Calculated properties

- CaNiCo2O6 in C2/m, no. 12: r2SCAN+rVV10 net spin moment 0.0 Bohr magnetons per atom
- P4S6 in P21/c, no. 14: r2SCAN+rVV10 bulk elastic modulus 12 GPa
- AuAlSnTe4 in I-4, no. 82: HSE06+D3 atomic volume 31 Å^3/atom
- Ba2Si3O6(TeO3)2 in P213: HSE calculated smallest direct band-gap energy Eg,dir 5.00 eV, calculated band-gap energy (incl. SOC) 4.78 eV
- ZnGeAs2 in P-42c: HSE calculated energy gap 0.2 eV [expt.: ZnGeAs2 (chalcopyrite, I-42d): band gap 1.15 eV (at Γ)]
- Ti3B4C in R-3m, no. 166: r²SCAN D_calc 4.62 g cm⁻³, energy above the convex hull of competing phases 8 meV per atom, cohesive energy 6.88 eV per atom, N(EF) 0.11 per eV per atom
- Li2Ti2CoIrSi2 in I-42d, no. 122, temperature: 300: r²SCAN LTC in the direction of easiest heat flow at 300 K from the phonon Boltzmann equation at the r2SCAN level 11.74 W/(m K), direction-averaged phonon thermal conductivity of the isotopically pure crystal at 300 K from the Boltzmann transport equation with r2SCAN 11.86 W/(m K), proportion of heat-carrying phonon scattering due to four-phonon interactions in an r2SCAN BTE calculation at 300 K 2.0 %, κ-weighted median phonon MFP (r2SCAN, BTE, 300 K) 90.8 nm, aa component of the lattice thermal conductivity tensor at 300 K (BTE with r2SCAN force constants) 11.74 W/(m K), b-axis lattice thermal conductivity at 300 K from the Boltzmann transport equation with r2SCAN 11.74 W/(m K)
- K3LiGeO4 in P21/c, no. 14, temperature: 300: r²SCAN proportion of heat-carrying phonon scattering due to four-phonon interactions in an r2SCAN BTE calculation at 300 K 19.0 %, κ-weighted median phonon MFP (r2SCAN, BTE, 300 K) 5.1 nm